Computed values

Co4Ni3Ga (I4/mmm)
functional: PBEsol+DMFT
largest lasting moment of a d shell in the paramagnet: 0.881 μB
largest instantaneous moment of a d shell: 1.614 μB
mass enhancement of the quasiparticles: 2.314

Y2Co5P2 (P4/mmm)
functional: PET-OMat-S (machine-learned potential)
volume: 14.2 Å³/atom

Sr2PdH4 (I4/mmm)
functional: SCAN+rVV10
formation energy: -0.65 eV/atom

TeAsI (P2_1/m), under biaxial strain of +2.4% in the (100) plane
functional: r2SCAN+D3(BJ)
electron effective mass: 0.25 m_e